{"compound": "hydroxylated HfO2 (monoclinic) (001), 7.6 bridging OH/nm^2", "system": "reaction O-H* + Hf(NMe2)4 → O-Hf(NMe2)3* + HNMe2 (first ligand exchange), 1.06 nm² supercell", "method": "r2SCAN+rVV10", "new Hf-O bond length in the product [Å]": 2.13}